Calculated properties

Within HSE06 hybrid DFT, Ba6Ge2NF [No. 14] is found to have a calculated least direct gap of 0.80 eV and a calculated band gap with spin-orbit coupling of 0.79 eV.
Within r²SCAN+U, MnAlO(PO4) [No. 14] is found to have a hole mass (at 12° from [101]) of 8.6 m_e and a hole mass (at 3° from [10−1]) of 35 m_e.
Sc3MgRu4 [No. 166] was studied in r2SCAN meta-GGA, where its nearest neighbours (Sc–Ru) equals 2.69 Å and its nearest neighbours (Mg–Ru) equals 2.74 Å.
Within r2SCAN meta-GGA, TiNiPtGa [No. 216] is found to have a states at the Fermi level per eV per atom of its element (Ti 3d) of 1.20, a states at the Fermi level per eV per atom of its element (Ni 3d) of 1.01, a states at the Fermi level per eV per atom of its element (Pt 5d) of 0.35, a states at the Fermi level per eV per atom of its element (Ga 4s) of 0.036 and a states at the Fermi level per eV per atom of its element (Ga 4p) of 0.34.